Formula  Symmetry  Case  Theory  Remark  Result
6R-Se2Ta  -  As_Se defect (site 1 of 4), substitution level 1/16  DFT-r2SCAN  doubtful: it includes the strain energy of another functional's geometry  substitution energy E_sub 1.10 eV
CoPtPdNi  I-4m2  (100) surface, 3.8 Å film  DFT-HSE06  -  total magnetic moment per atom 0.96 μB per atom
Ga3LaN6Y2  C2  -  DFT-HSE06  -  La–neighbour distance averaged over the 4 closest atoms 2.504 Å; Y–neighbour distance averaged over the 4 closest atoms 2.328 Å
Cd5Se7Zn2  Cm  S_Se defect (site 1 of 7), substitution level 1/21  DFT-HSE06  -  substitution energy E_sub -0.06 eV
2H-MoSSe  P63mc  sheet, 2 layers  rev-vdW-DF2  doubtful  EA 5.21 eV
BaCaSn  -  (001) film, about 10 Å thick  DFT-HSE06  -  ionisation energy 2.55 eV
Zr3Sb4  I4/mmm  Hf substituting for Zr (14-fold site), 1 in 15  DFT-PBEsol  -  substitution energy E_sub 0.50 eV
Ti2Sn3SSe9  Cm  sheet, 2 layers  r2SCAN+D3(BJ)  -  electronic DOS in a window of about ±0.2 eV centered on the Fermi energy 0.222 states/eV per atom
Cd6Zn6S9Te2Se  P31m  -  DFT-r2SCAN  -  average electron effective mass 0.16 m_e
CuS2Sr  Cmcm  (0 0 1)-oriented surface, slab thickness = 4.5 Å  DFT-r2SCAN  -  average nearest-neighbour interatomic distance 2.358 Å; extent of the slab's atomic coordinates along the surface normal 2.934 Å; smallest interatomic separation 2.171 Å
HfS6SnZr  R3  2D sheet, 1L  r2SCAN+D3(BJ)+SOC  -  enthalpy of formation -1.32 eV atom⁻¹
BaGa2Ni2  Cmcm  neutral V_Ba defect, 30 atoms per supercell, pure elements as reference  DFT-PBEsol  -  E_f 3.06 eV